DFT results

Compound & System & Theory & Remark & XPS chemical shift ΔE$_b$ of the O 1s level relative to its mean in the defect-free film [eV] \\
\hline
low-density a-InGaZnO$_4$ (ρ = 4.75 g/cm³) & O atom (of a hydroxyl; neighbours Ga at 1.92 Å (which has 4 O), Ga at 1.96 Å (4 O); H at 0.967 Å; 0.97 Å from the defect) at an O vacancy holding two H (charge +2; as one H on metal and a hydroxyl; the missing O was bonded to 2 In and 1 Ga; nearest metals Ga at 1.7 Å, In at 2.0 Å, In at 2.4 Å, Ga at 3.3 Å and Zn at 3.8 Å) & r²SCAN ΔSCF & a learned potential made the glass; without the cell's charged background, about 0.2 eV higher per unit of positive charge & 2.51 \\